| compound | symmetry | theory | formation energy [eV per atom] |
|---|---|---|---|
| CoC4O4·6H2O | P21/c, #14 | r2SCAN+U+rVV10 | -0.96 |
| ThNi4Cd | F-43m | r²SCAN | -0.32 |
| Y3Mg3RhCuAu | P-6, #174 | r²SCAN | -0.54 |
| MgV4O8 | Pm, #6 | r2SCAN+U | -2.53 |
| LiVHP3O10 | P2/c | r2SCAN+U | -2.36 |
| BaCrCl4 | C2/m, #12 | r2SCAN+U+rVV10 | -2.09 |
| Hf2TiAlC | P4/mmm, #123 | r²SCAN | -0.59 |
| TlCuMnS3 | P21/m | r²SCAN | -0.58 |